Simulation summary

r2SCAN predicts that orthorhombic Ba3ZnAl4 intermetallic (space group Pmmn, orthorhombic) has a net magnetic moment μ of 0.00 μB per atom.

r2SCAN+U predicts that orthorhombic TmCrO3 (remark: 4f moments left out) has a net magnetic moment μ of 0.00 μB per atom.

r2SCAN gives CsCl-type MnNi a net magnetic moment μ of 2.41 μB per atom.

r2SCAN predicts that Sc5Tc2C7 (space group Cmmm) has a net magnetic moment μ of 0.00 μB per atom.